Calculated properties

Within r2SCAN, Ir2ZrMg2 [Cmmm, #65] is found to have a colour CIELAB (L*) of 82, a colour CIELAB (a*) of -4, a colour CIELAB (b*) of 12 and a colour CIELAB (C*) of 13. Al4Pt3NiCa2 [P-4m2, #115] was studied in r2SCAN, where its colour CIELAB (L*) equals 84, its colour CIELAB (a*) equals -2, its colour CIELAB (b*) equals 3 and its colour CIELAB (C*) equals 4. Within r2SCAN, Ga4Ru5Ge [P4/mmm, #123] is found to have a colour CIELAB (L*) of 66, a colour CIELAB (a*) of -5, a colour CIELAB (b*) of -12 and a colour CIELAB (C*) of 13. InZn2La2 [Cmmm, #65] was studied in r2SCAN, where its colour CIELAB (L*) equals 80, its colour CIELAB (a*) equals 0.00, its colour CIELAB (b*) equals 1 and its colour CIELAB (C*) equals 1.